Calculated properties

With HSE06-D3//r2SCAN+rVV10, we obtain for SiMe3Cl adsorbed on amorphous SiO2 with 4.1 F per nm² (coverage 0.69 per nm², intact) (remark: not checked against measurements; one small patch, and a learned potential made the glass; the surface is metastable, as it has a lower form) an adsorption energy, defined as E(adsorbate/surface) − E(surface) − E(free adsorbate) of -0.66 eV.
With optB88-vdW//rev-vdW-DF2, we obtain for MoO2Cl on the Mo/Si-terminated (110) surface of tetragonal MoSi2 (remark: the same calculation in rev-vdW-DF2 missed its lab check) an energy of adsorption (negative = exothermic) of -4.44 eV and a formation energy relative to Mo(s), HCl(g), H2O(g) and H2(g) of -2.98 eV.
Calculations on H2O adsorbed on hydroxylated β-Ga2O3(010), with 5.8 terminal OH and 5.8 bridging OH per nm² (coverage 0.73 per nm², intact) with RPA+rSE@PBEsol//r2SCAN+rVV10 (remark: not checked against measurements) yield an adsorption energy, defined as E(adsorbate/surface) − E(surface) − E(free adsorbate) of -0.93 eV.
Calculations on CF2 adsorbed on hydroxylated α-Al2O3(0001) with 15.3 × 10¹⁴ bridging OH per cm² (coverage 0.73 × 10¹⁴ cm⁻², molecular state) with rev-vdW-DF2//r2SCAN+rVV10 (remark: not checked against measurements) yield an adsorption energy, defined as E(adsorbate/surface) − E(surface) − E(free adsorbate) of -0.59 eV.
With rev-vdW-DF2//r2SCAN+rVV10, we obtain for SiH4 adsorbed on amorphous Si2N2O with 1.7 NH2, 3.4 OH and 3.4 NH per nm² (coverage 0.85 per nm², intact) (remark: not checked against measurements; one small patch, and a learned potential made the glass; the surface is metastable, as it has a lower form) an adsorption energy, defined as E(adsorbate/surface) − E(surface) − E(free adsorbate) of -0.25 eV.
Calculations on adsorbed C2H4 on W(110) with optB88-vdW//rev-vdW-DF2 (remark: the same calculation in rev-vdW-DF2 missed its lab check) yield an energy of adsorption (negative = exothermic) of -1.70 eV and a ΔE_form (ref. CH4(g) and H2(g)) of 0.61 eV.
With r2SCAN+rVV10, we obtain for TiBr4/NiSi(010), clean surface, Pnma setting (b shortest) (coverage 0.89 × 10¹⁴ cm⁻², molecular state) (remark: not checked against measurements; the thin slab distorts; the surface is metastable, as it has a lower form; at best metastable, as a reacted form is lower in r2SCAN+rVV10) an adsorption energy, defined as E(adsorbate/surface) − E(surface) − E(free adsorbate) of -2.46 eV.
With HSE06-D3//r2SCAN+rVV10, we obtain for atomic N adsorbed on hydroxylated wurtzite ZnO(0001), with 5.6 bridging OH per nm² (coverage of 0.92 nm⁻²) (remark: not checked against measurements; the slab has an unscreened polarization field; a bond of the surface opens) an adsorption energy, defined as E(adsorbate/surface) − E(surface) − E(free adsorbate) of -1.89 eV and an adsorption energy E_ads, with ½ E(N2) as the adsorbate reference of 3.01 eV.
With r2SCAN+rVV10//rev-vdW-DF2, we obtain for NH3 adsorbed on Ru(0001) precovered with 1.3 PhEt per nm² (1.59 nm² cell, PhEt: ethylbenzene) (remark: the same calculation in rev-vdW-DF2 missed its lab check on clean surfaces) an energy of adsorption (negative = exothermic) of -1.10 eV.
With r2SCAN+rVV10//rev-vdW-DF2, we obtain for SiClI3 on tetragonal WSi2(112) with Si termination (remark: the same calculation in rev-vdW-DF2 missed its lab check; an adsorbate has partly split) an energy of adsorption (negative = exothermic) of -1.05 eV and a formation energy relative to HCl(g), SiH4(g), HI(g) and H2(g) of -3.91 eV.
With r2SCAN+rVV10 in VASP, we obtain for ZrCp(NMe2)3 adsorbed on 4H-SiC(0001), with one OH on each top Si atom (coverage 1.02 × 10¹⁴ cm⁻², molecular state) (remark: not checked against measurements; an idealized termination) an adsorption energy, defined as E(adsorbate/surface) − E(surface) − E(free adsorbate) of -0.85 eV.
Calculations on ZrCl4 adsorbed on GaN(0001), with OH on three in four of the top Ga atoms and H2O on the rest (coverage 0.95 per nm², intact) with ωB97M-V//r2SCAN+rVV10 (remark: not checked against measurements; partly dissociated, with a bond stretched by over 18%; the slab has an unscreened polarization field; the surface is metastable, as it has a lower form; at best metastable, as a reacted form is lower in r2SCAN+rVV10) yield an adsorption energy, defined as E(adsorbate/surface) − E(surface) − E(free adsorbate) of -2.00 eV.
Calculations on MeOH adsorbed on bare rutile TiO2(110) (coverage 0.87 per nm², intact) with ωB97M-V//r2SCAN+rVV10 (remark: depends on the slab's thickness) yield an adsorption energy, defined as E(adsorbate/surface) − E(surface) − E(free adsorbate) of -1.37 eV.
Calculations on trisilylamine adsorbed on bare Si0.5Ge0.5(100), with buckled dimers (p(2×2)) (coverage 0.82 × 10¹⁴ cm⁻², molecular state) with RPBE-D3//r2SCAN+rVV10 (remark: the same calculation in r2SCAN+rVV10 missed its lab check; one random arrangement of the alloy; at best metastable, as a reacted form is lower in r2SCAN+rVV10) yield an adsorption energy, defined as E(adsorbate/surface) − E(surface) − E(free adsorbate) of -0.59 eV.
With rev-vdW-DF2, we obtain for Co(CO)3(NO)* on Al/Co-terminated CoAl(110) (remark: this method missed its lab check; some starts fell apart, so it may be short-lived) an energy of adsorption (negative = exothermic) of -2.85 eV and a ΔE_f (vs. Co(s), CH4(g), H2O(g), NH3(g), H2(g)) of 5.76 eV.
With RPBE//rev-vdW-DF2, we obtain for CH3NCCH2 adsorbed on the Al-terminated RuAl(100) surface (remark: the same calculation in rev-vdW-DF2 missed its lab check) an energy of adsorption (negative = exothermic) of -1.61 eV and a formation energy relative to CH4(g), NH3(g) and H2(g) of 3.76 eV.
With r2SCAN+rVV10//rev-vdW-DF2, we obtain for adsorbed CF2O on Mo(110) (remark: the same calculation in rev-vdW-DF2 missed its lab check; some starts fell apart, so it may be short-lived) an energy of adsorption (negative = exothermic) of -1.67 eV and a formation energy relative to H2O(g), CH4(g), HF(g) and H2(g) of 1.33 eV.
With rev-vdW-DF2//r2SCAN+rVV10, we obtain for Hf(NMe2)4 adsorbed on chlorinated monoclinic HfO2(-111), with 2.3 terminal Cl and 6.9 bridging Cl per nm² (coverage 0.76 × 10¹⁴ cm⁻², molecular state) (remark: not checked against measurements) an adsorption energy, defined as E(adsorbate/surface) − E(surface) − E(free adsorbate) of -0.62 eV.
With r2SCAN+rVV10//rev-vdW-DF2, we obtain for N2* on Co/Si-terminated CoSi2(110) (remark: the same calculation in rev-vdW-DF2 missed its lab check) an energy of adsorption (negative = exothermic) of -0.71 eV and a ΔE_form (ref. NH3(g) and H2(g)) of 1.28 eV.
Calculations on SiH2(NEt2)2 adsorbed on Si(110), with one H on each top Si atom (coverage 0.60 × 10¹⁴ cm⁻², molecular state) with r2SCAN+rVV10 (remark: not checked against measurements) yield an adsorption energy, defined as E(adsorbate/surface) − E(surface) − E(free adsorbate) of -0.56 eV.
With optB88-vdW//rev-vdW-DF2, we obtain for adsorbed ZnF2 on Rh(111) (remark: the same calculation in rev-vdW-DF2 missed its lab check; some starts fell apart, so it may be short-lived) an energy of adsorption (negative = exothermic) of -1.36 eV and a reaction energy of formation from solid zinc, gaseous HF and gaseous H2 of -1.05 eV.
With r2SCAN+rVV10//rev-vdW-DF2, we obtain for AlHBr2 adsorbed on the Al-terminated Al3Ti(110) surface (remark: the same calculation in rev-vdW-DF2 missed its lab check) an energy of adsorption (negative = exothermic) of -2.28 eV and a reaction energy of formation from solid aluminum, gaseous HBr and gaseous H2 of -3.95 eV.
With CCSD(T)-corrected RPA+rSE//r2SCAN+rVV10, we obtain for HCl adsorbed on β-Si3N4(0001) carrying 6.0 Cl atoms and 6.0 NH groups per square nanometre (coverage 0.67 × 10¹⁴ cm⁻², molecular state) (remark: not checked against measurements) an adsorption energy, defined as E(adsorbate/surface) − E(surface) − E(free adsorbate) of -0.15 eV.
Calculations on SiH3F adsorbed on Si-terminated C49-TiSi2(021) (axes a < c < b) with RPBE//rev-vdW-DF2 (remark: the same calculation in rev-vdW-DF2 missed its lab check) yield an energy of adsorption (negative = exothermic) of 0.15 eV and a formation energy relative to HF(g), SiH4(g) and H2(g) of -0.83 eV.